DFT results

compound; symmetry; system; functional; remark; result
BaSrLa2Au4Sn4; C2/m; -; r2SCAN; -; formation enthalpy -0.86 eV/atom
FeNaS3; R-3; -1% (0001) biaxial strain; HSE06; -; "total energy per atom referenced to zero strain 1.665 meV/atom; mean in-plane normal stress in the tension-positive convention -1.439 GPa"
F4La2S2Sr; I4/mmm; (001)-plane biaxial strain: +1%, cell clamped out of plane; HSE06; -; minimum optical phonon frequency ω_min at the Γ point (imaginary modes negative) 70.17 cm-1
BrCl3Sn; Pmn2_1; P = 4.5 GPa; PET-OMat-S+D3(BJ) (machine-learned potential); -; minimum optical phonon frequency ω_min at the Γ point (imaginary modes negative) 37.10 cm-1
Hf2MoZr; P4/mmm; -; LDA; -; V/N 19.2 Å^3/atom
Ta4WNb; P4/mmm; -; PET-MAD-S 1.6 (machine-learned potential); -; bulk elastic modulus 143 GPa
HfZrRu2Bi2; P-4m2; -; PBEsol; without LO-TO splitting; maximum zone-center phonon frequency (no LO-TO splitting) 193 cm-1
ordered Ge0.25Si0.75; R3m; +1.6% (0001) biaxial strain; WC; -; calculated smallest valence-to-conduction band gap at the same k-point 0.703 eV